DFT results

Compound, Space group, Functional, Volume [Å³ per atom]
Mg4Hg2STe5, P3m1, hybrid DFT (HSE06), 25.6